clean Ru(0001) surface, Ru atom (bonded to H and 6 C, and to 3 Ru of the surface) of intact adsorbed RuCp2, adsorbed at an areal density of 0.99/nm² by RPBE ΔSCF on r2SCAN+rVV10 geometries (remark: its lab check passed, but had no case like this; partly dissociated, with a bond stretched by over 18%; less sure for a transition metal in a compound) -> Ru 3d5/2 binding energy (referenced to the Fermi level, calibrated to one measured line) 279.88 eV, ΔBE(Ru 3d5/2) vs. the substrate peak -0.12 eV
reaction Mo(CH2CHCH2)Cp(CO)2* → MoCp(CO)2* + CH2CHCH2* on Mo(110) precovered with 11.4 O per nm², surface cell area 1.75 nm² by RPBE//rev-vdW-DF2 (remark: the layer has a lower arrangement that the search missed; the layer rearranges into a higher form than its reference, and a lower one may exist) -> TS energy vs. gas-phase reactant 2.30 eV
Li atom inserted into amorphous Ta50N32O18, geometry-optimized from the largest cavities, site average by PBEsol on r2SCAN geometries (remark: the same calculation in r2SCAN missed its lab check; a learned potential made the glass; the glass settled further at some sites; single hops understate the barrier to diffusion) -> minimum migration energy for one hop 1.48 eV, solution energy at the easiest hop's saddle against bulk Li 0.12 eV
otherwise H-covered Si(001)-2×1, band of the rock of GeH3 bonded to Ge (2 modes per cell) at the reacting site after the step Ge2H6(g) → Ge2H5* + H* (at the two atoms of one dimer (bare Ge and bare Ge)), 2.4 nm² cell by r2SCAN+rVV10 (remark: the product may have lower forms) -> intensity-weighted harmonic frequency ΣI_iω_i/ΣI_i 456 1/cm, harmonic band position after H → D exchange 335 1/cm
AlN (aluminium nitride) in P6_3mc, ordered alloy formed by replacing 1 out of every 8 Al atoms with B, wurtzite phase, neutral Al7BN8 cell with P3m1 symmetry, under uniaxial tensile stress in the [0001] direction by HSE06 on r2SCAN geometries (remark: the structure may change to another form before the highest stress; on a coarse k-mesh that may miss the band edges) -> bandgap between the highest occupied and lowest unoccupied states at the maximum of the r2SCAN stress–strain curve (zero if the guest species contributes free carriers) 3.17 eV
bare monoclinic-phase HfO2 (001) substrate, B atom (bonded to 3 Cl, and to O of the surface) of intact adsorbed BCl3, adsorbed at an areal density of 0.95/nm² by r2SCAN ΔSCF on r2SCAN+rVV10 geometries (remark: not checked against measurements; the surface is metastable, as it has a lower form; at best metastable, as a reacted form is lower; a bond of the surface opens) -> shift in B 1s core ionisation energy relative to boron attached to 3 Cl in BCl3 gas -1.32 eV, initial-state contribution to the B 1s core-level shift relative to B bonded to 3 Cl in gas-phase BCl3 0.07 eV, final-state term of ΔBE(B 1s) vs. gas-phase BCl3 (reference B bonded to 3 Cl) -1.39 eV
SiH3SiH2/iPr-dad-covered CoSi2(111) (Si-terminated, 0.7 iPr-dad/nm²), 1.49 nm² cell, iPr-dad: 1,4-diisopropyl-1,4-diazabutadiene by RPBE//rev-vdW-DF2 (remark: the same calculation in rev-vdW-DF2 missed its lab check on clean surfaces) -> ΔE_form (ref. SiH4(g) and H2(g)) -0.31 eV
gaseous SOCl, name: chlorooxosulfur by binary-encounter-Bethe (BEB) theory on G0W0 levels//ωB97X-D3(BJ) (remark: not checked against measurements) -> total electron-impact ionization cross section at 70 eV 7.89 Å², total electron-impact ionization cross section at 100 eV 7.75 Å², total electron-impact ionization cross section at 200 eV 6.21 Å², total electron-impact ionization cross section at 500 eV 3.66 Å², total electron-impact ionization cross section at 1000 eV 2.22 Å²
Cl-adsorbed Ir(100) (θ = 0.9 Cl/nm², initially adsorbate-free surface), reaction HCl(g) → Cl(surface) + 1/2 H2(g), 1.18 nm² surface cell by r2SCAN+rVV10 (remark: this method missed its lab check) -> coverage-averaged reaction energy, 0 → this coverage -1.39 eV
reaction Ni(iPr-dad)2* → Ni(CH3CH(CH3)NCHCHNC(CH3)CH3)(iPr-dad)* + H* on Ni/Si-terminated NiSi(111) precovered with 2.6 Si per nm², 1.54 nm² cell, iPr-dad: 1,4-diisopropyl-1,4-diazabutadiene by harmonic transition-state theory on r2SCAN+rVV10//rev-vdW-DF2 (remark: the same calculation in rev-vdW-DF2 missed its lab check on clean surfaces' barriers; DFT didn't follow the whole path; may be too fast, as any rise to the separated fragments isn't counted) -> log₁₀ of the forward rate constant kf (s⁻¹) at 200 °C 8.6, log₁₀ of the forward rate constant kf (s⁻¹) at 300 °C 9.4, log₁₀ of the forward rate constant kf (s⁻¹) at 400 °C 9.9, log10 of the reactive uptake coefficient per gas-surface collision at T = 300 °C 0.0
near-interface Si dangling bond backed by three Si, HfSiO4 on Si(001), 0.6 Å into the Si from interface 1, the upper (001) face of Si against HfSiO4, total charge 0, reaction: Si-H + HF → Si-F + H2 by HISS (remark: one path at one site in one model; not checked against measurements) -> forward activation energy 1.54 eV, reverse barrier 1.80 eV, energy of the final state relative to the initial state -0.26 eV
polar Pca2₁ phase of Hf0.5Zr0.5O2 with 12.5 cat.% Gd and F on 6.25% of anion sites, stress-free, Hf14Zr14Gd4O60F4 SQS supercell, one configuration by DFT (r2SCAN) (remark: not checked against measurements) -> Hill average of the bulk modulus, KH 203 GPa, isotropic aggregate shear modulus, (GV + GR)/2 100 GPa
gaseous TaCl4(hfac), name: tetrachloro(hexafluoroacetylacetonato)tantalum by ωB97M-V without VV10//ωB97X-D3(BJ) (remark: not checked against measurements) -> mean static electronic polarizability volume α′ 26.0 Å³
amorphous In-Ga-Zn-O (In:Ga:Zn = 1:4:1), O atom (bonded to 1 In and 3 Ga; 2.83 Å from the defect) at interstitial H (charge -1; as H on metal; nearest metals Ga at 1.7 Å, Zn at 1.8 Å, Ga at 2.8 Å, Ga at 3.0 Å and Ga at 3.1 Å) by LAK on r2SCAN geometries (remark: such values missed their lab check; a learned potential made the glass; usually not the lowest form at this charge) -> ¹⁷O quadrupole coupling C_Q (eQV_zz/h) 2.21 MHz
quartz (silicon(IV) oxide) in P3_221, pair made of sulfur replacing oxygen and nitrogen replacing oxygen, most favourable atomic arrangement for each defect charge by hybrid DFT (HSE06) (remark: not checked against measurements) -> shift of the defect formation energy on -1.5% hydrostatic volume change, q = -1, Fermi level pinned at the valence band maximum 75 meV, shift of the defect formation energy on +1.5% hydrostatic volume change, q = -1, Fermi level pinned at the valence band maximum -74 meV, strain-induced shift in formation energy under -2% in-plane biaxial strain on (001), q = -1, EF = E_VBM 214 meV, strain-induced shift in formation energy under +2% in-plane biaxial strain on (001), q = -1, EF = E_VBM -212 meV, E_form(ε = -1%) − E_form(ε = 0), uniaxial σ ∥ [100], q = -1, EF = EV, lowest-energy orientation 33 meV, E_form(ε = +1%) − E_form(ε = 0), uniaxial σ ∥ [100], q = -1, EF = EV, lowest-energy orientation -82 meV
non-crystalline Ga-Zn oxide of metal composition Ga:Zn = 5:1, O atom (bonded to 3 Ga; 3.54 Å from the defect) at interstitial H (charge +1; as a hydroxyl; nearest metals Ga at 2.5 Å, Ga at 2.6 Å, Ga at 3.1 Å, Ga at 3.4 Å and Ga at 3.5 Å) by DFT (r2SCAN) (remark: such values missed their lab check; a learned potential made the glass) -> ¹⁷O quadrupole coupling C_Q (eQV_zz/h) 5.74 MHz, η (EFG) 0.06
rhombohedral Bi2Se3 in R-3m, Ge on Se's site, on the 6c site with 3 Bi neighbours at a mean 2.85 Å by r2SCAN+rVV10 (remark: this charge state isn't settled) -> local magnetic moment on the Ge atom in charge state +3, within its PAW sphere 0.05 μB, local magnetic moment on the Ge atom in charge state -1, within its PAW sphere 0.18 μB
gas-phase dissociative electron attachment e⁻ + Ti(OMe)4(AsH3) → Ti(OMe)3(AsH3) + OCH3⁻ by B2GP-PLYP-D3(BJ)//ωB97X-D3(BJ) (remark: not checked against measurements) -> thermochemical threshold at 0 K 2.74 eV
a-SiO2-coated a-InGaZnO4, O atom (bonded to 1 N at 1.47 Å, 1 Ga at 1.93 Å and 1 In at 2.25 Å; bonded to the added N; 1.6 Å into the amorphous InGaZnO4 from the interface) at an O vacancy with added N (charge +1; 0.3 Å into the amorphous InGaZnO4 from the interface) in a stack by HSE06 ΔSCF (remark: atoms' shifts narrowly missed their lab check; one small model of the interface; includes a wider rearrangement of the stack) -> O 1s chemical shift from the average binding energy in the bulk-like region of the amorphous InGaZnO4 in the absence of the defect 1.58 eV
a Ga dangling bond (backed by two As and one O) near the interface of Al2O3 on cation-terminated In0.5Ga0.5As(001), 0.5 Å into the In0.5Ga0.5As from interface 1, the upper cation-terminated (001) face of In0.5Ga0.5As against Al2O3, total charge 0, reaction: among the atoms of Ga• + NH3, a step that breaks N-H and forms Ga-H and Al-O by DFT (r2SCAN) (remark: one path at one site in one model; a more direct path may be much lower; not checked against measurements) -> forward activation energy 1.58 eV
clean P-terminated Si(001)-(2×1), neutral Te atom on Si's site, 2.36 nm² surface cell by HSE06-D3(BJ)//r2SCAN+rVV10 (remark: r2SCAN+rVV10 missed its lab check; its electronic state is in doubt) -> E_seg, 9th → 3rd layer, between dimer rows (negative if favorable) -0.32 eV, segregation energy from the ninth to the fourth atomic layer (under a dimer row), negative if favourable -0.05 eV
aqueous cleavage of the Sn-O bond of Sn(OH)3-OSn(OH)2CH3 (a cluster model of a tin-oxo resist) by acid hydrolysis with H3O⁺, extra explicit H2O: 3, etchant: 1 mol/L, reaction type: hydrolysis by PBE0-D3(BJ)/SMD//B3LYP-D4 (remark: this method missed its lab check; the metal has fewer neighbors than in many solids, so may react far more easily than its film; the metal may hold too few waters; ωB97M-V's barriers on metals are below measured ones; forms with a further bridge, which can be much lower, were left out) -> ΔG‡ at 25 °C (maximum rise in G from the reactants or any prior minimum) 21.8 kJ mol⁻¹, common logarithm of the transition-state theory (TST) rate per bond per second in 1 molar etchant at 25 °C 9.0
second transition state in the aqueous oxidation of the Ge-Ge bond of Ge(GeH3)(OH)2-GeH3 (a cluster model of germanium) by peracetic acid, 3 further explicit waters, etchant at 1 mol/L, multistep oxidation; at this point: 2 Ge-O bonds form, Ge-Ge breaks and O-O breaks by ωB97M-V/SMD//B3LYP-D4 (remark: probably too high, as this functional overestimates saddles with a long O-O bond) -> Ge-Ge WBO (bond to leaving group) 0.65, charge of the central Ge in Knizia's intrinsic atomic orbital scheme 0.99 e, IAO charge on the leaving Ge 0.33 e, Wiberg bond index of the forming Ge–O bond 0.06
bare (10-10)-oriented GaN surface, ordered monolayer of the phosphonic acid C10H6F17O3P (R-PO(OH)2 → RPO3H* + H*, R = 1H,1H,2H,2H-perfluorodecyl, H* on a surface anion) by rev-vdW-DF2 (remark: this kind of calculation missed its lab check; at one density or more, protons moved, so the layer isn't quite the equation's product) -> surface coverage that minimizes the energy per molecule (out of 2.03, 2.43 and 3.04) 3.04 molecules/nm²